First-principles data

Calculations on a free-standing (100) film of 8 cation layers cut from polar orthorhombic (Pmn21) HfO2 (indexed on a 3.4 × 5.1 × 3.8 Å cell, with 3 H2O taken up on each face per 39 Å² cell) with r2SCAN+rVV10 (remark: not checked against measurements) yield a change from the bulk in the spacing between cation layers 1 and 2 (counted from the surface, mean of both faces) of -3.9 %, a change from the bulk in the spacing between cation layers 2 and 3 (counted from the surface, mean of both faces) of 1.6 %, a change from the bulk in the spacing between cation layers 3 and 4 (counted from the surface, mean of both faces) of -0.9 % and a change from the bulk in the spacing between cation layers 4 and 5 (counted from the surface, mean of both faces) of 1.0 %.
With r2SCAN+rVV10, we obtain for an isolated slab with 6 metal-atom layers built from bulk P21/c Hf0.5Zr0.5O2 in the (010) orientation (Hf and Zr alternate layer by layer, nitrogen incorporated on each face as 1 × (2 N for 3 O) per 27 Å²) (remark: not checked against measurements) a change from the bulk in the spacing between cation layers 1 and 2 (counted from the face with the higher vacuum level) of -17.1 %, a change from the bulk in the spacing between cation layers 2 and 3 (counted from the face with the higher vacuum level) of 0.5 % and a change from the bulk in the spacing between cation layers 3 and 4 (counted from the face with the higher vacuum level) of -0.2 %.